* WIr3/InGaAs2 (110) stack: r2SCAN areal energy density of the interface 1.22 J m⁻²
* Ru2Si/Si (110) stack, with interfacial Er: r2SCAN with HSE06 band edges (remark: this method failed its lab check; 4f levels left out) n-type barrier height 0.31 eV, p-type barrier height 0.81 eV
* tetragonal XeF2 (110)/tetragonal Ba2HfS4 (001) heterojunction: r2SCAN+rVV10 with HSE06 band edges valence band offset of XeF2 with respect to Ba2HfS4 -1.83 eV, conduction band offset of XeF2 with respect to Ba2HfS4 0.43 eV
* WSi2 (110)–Ag (111) interface: r2SCAN+rVV10 work of separation W_sep 2.20 J m⁻², work of adhesion W_ad (at most 2γ_metal) 2.20 J m⁻², contact angle 39 degrees, interfacial separation 2.37 angstrom
* tetragonal SrS2 (100)/trigonal CaZn2As2 (10-11) heterojunction: r2SCAN+rVV10 with HSE06 band edges valence band offset of SrS2 with respect to CaZn2As2 -1.10 eV, conduction band offset of SrS2 with respect to CaZn2As2 0.06 eV
* Mo0.25W0.75Se2 on WSSe: r2SCAN+rVV10 with HSE06 band edges conduction band offset of Mo0.25W0.75Se2 with respect to WSSe -0.265 eV
* polar orthorhombic hafnia-type ZrO2 (100)–Zn (0001) interface: r2SCAN+rVV10 (remark: this method failed a lab check: a work of adhesion's change between two substrates) work of separation W_sep 0.51 J m⁻², work of adhesion W_ad (at most 2γ_metal) 0.51 J m⁻², contact angle 96 degrees
* tetragonal Ni2B (101) deposited on trigonal La2O3 (0001): r2SCAN+rVV10 (remark: this method failed a lab check: work of separation) work of separation W_sep 1.40 J m⁻²
* tetragonal TiAlN2 (001) [rock salt (100)] deposited on hexagonal Zr (10-11): r2SCAN+rVV10 work of separation W_sep 3.22 J m⁻², shortest interatomic distance across the interface 2.39 angstrom, ΔΦ (TiAlN2 relative to Zr) -2.21 eV
* hexagonal Pt2B (0001) deposited on ferroelectric orthorhombic HfO2 (210): r2SCAN+rVV10 shortest interatomic distance across the interface 2.05 angstrom, potential step due to the interface dipole 0.67 eV
* orthorhombic NbB (111)/trigonal La2O2Se (0001) stack: r2SCAN+rVV10 with HSE06 band edges (remark: this method failed a lab check: a barrier's change between two metals on one substrate) n-type barrier height 1.05 eV, p-type barrier height 2.21 eV
* Cmcm ScGe(010) on P-1 CaGe2O5(100): r2SCAN+rVV10 with HSE06 band edges (remark: this method failed a lab check: a barrier's change between two metals on one substrate) n-type barrier height 0.35 eV, p-type barrier height 4.32 eV
* orthorhombic GeF2 (101) deposited on rhombohedral MnTiO3 (0001): r2SCAN+rVV10 work of separation W_sep 0.89 J m⁻², shortest interatomic distance across the interface 1.96 angstrom, potential step due to the interface dipole 1.25 eV
* TaN/SiGe (110) stack: r2SCAN with HSE06 band edges (remark: this method failed its lab check) n-type barrier height 0.69 eV, p-type barrier height 0.34 eV
* PdS2 monolayer contacted by Al (110): r2SCAN+rVV10 unrelaxed work of adhesion 0.972 J m⁻², interfacial spacing 2.176 angstrom, contact work function 4.077 eV, sheet-induced vacuum level shift 0.381 eV
* Pbcn W2C(010) on R-3m KLuS2(10-14): r2SCAN+rVV10 shortest interatomic distance across the interface 2.29 angstrom, potential step due to the interface dipole 1.37 eV
* YIr/BeTe (001) stack: r2SCAN areal energy density of the interface -0.21 J m⁻²
* Re(0001) on SnO2(101) (rutile structure): r2SCAN+rVV10 (remark: the interface didn't stay intact) interfacial separation 1.17 angstrom
* cubic ZrN (100)/orthorhombic perovskite NaMgF3 (101) stack: r2SCAN+rVV10 with HSE06 band edges (remark: this method failed a lab check: a barrier's change between two metals on one substrate) n-type barrier height 2.02 eV, p-type barrier height 7.58 eV
* tetragonal Hf2Si (101) deposited on tetragonal ZnP2 (001): r2SCAN+rVV10 shortest interatomic distance across the interface 2.37 angstrom, potential step due to the interface dipole -0.88 eV
* CaF2/Si(111) heterojunction with C replacing an interfacial Si atom, areal density 1.95 × 10¹⁴ cm⁻²: r2SCAN (remark: an idealized interface; this method failed its lab check) relative energy E_rel on an interior Si lattice site (main interface site taken as zero) 0.02 eV, relative energy ΔE (Si site, Si atomic layer 6, main interface site = 0) 0.01 eV, energy for Si-site substitution in the third atomic layer of Si with respect to the main interfacial site 0.00 eV, solute energy relative to the main interface site (Si site, second atomic layer on the Si side) 0.53 eV, ΔE vs. main interface site (Si site, atomic layer 1 of Si) 0.48 eV
* film of LuTbO3 on GaN: r2SCAN with hybrid band edges (remark: a learned potential made the glass; 4f levels left out) valence band offset of GaN with respect to LuTbO3 1.148 eV
* orthorhombic ZrGe2 (010) deposited on cubic DyH2 (111): r2SCAN+rVV10 work of separation W_sep 2.38 J m⁻², shortest interatomic distance across the interface 2.84 angstrom, ΔΦ (ZrGe2 relative to DyH2) 2.38 eV
* Fm-3m RbI(100) on Pbam PbZrO3(001): r2SCAN+rVV10 with HSE06 band edges valence band offset of RbI with respect to PbZrO3 -0.03 eV, conduction band offset of RbI with respect to PbZrO3 1.04 eV